Calculated properties

r2SCAN+rVV10, at 300 K with vibrations gives kagome metal Bi5Ti3Cs a volume of 30.8 Å^3/atom.